| crystal | space group | case | functional | remark | result |
|---|---|---|---|---|---|
| Li3Mn3Sb2 | Cm | - | DFT (r2SCAN) | - | net magnetic moment μ 0.0 μB/atom |
| Ca3Mg6Sn2Si3 | P63/m | (11-22) surface | DFT (r2SCAN) | may be polar | E_surf 0.9 J m-2 |
| Ca2Al3C4 | C2/m | - | DFT (r2SCAN) | - | net magnetic moment μ 0.0 μB/atom |
| trigonal CuGa6AsS5 | P31m, No. 157 | - | DFT (r2SCAN) | - | cell volume per atom 22 Å³/atom |
| trigonal YSi3O | P-3m1, No. 164 | - | hybrid DFT (HSE06) | - | calculated bandgap energy 1.0 eV |
| HfTaC2 | I41/amd | (100) surface | DFT (r2SCAN) | - | E_surf 1.7 J m-2 |
| orthorhombic TcIrSi3 | Pbcn, No. 60 | temperature: 300 | Boltzmann equation in the hybrid HSE06 | - | average lattice thermal conductivity at 300 K from the Boltzmann transport equation (HSE06) 2.59 W m⁻¹ K⁻¹; mean frequency-normalised phonon linewidth at 300 K from HSE06 Boltzmann transport 2.30 %; fractional contribution of the wave-like channel to κph at T = 300 K (BTE, HSE06 force constants) 19.00 % |
| cubic Zn4B6O13 | I-43m, No. 217 | - | DFT-PBEsol | - | dn_avg/dP -0.75 10⁻³ per GPa; largest stress-optical coefficient 3.98 per TPa; maximum acousto-optic figure of merit M2 for longitudinal waves 0.52 10⁻¹⁵ s³/kg; max. Brillouin FOM (n⁷p²/ρv) 1.0 10⁻⁹ m² s/kg |